| crystal | symmetry | functional | volume [Å³ per atom] |
|---|---|---|---|
| KLaFeTaO6 | F-43m | GGA-PBEsol | 12.3 |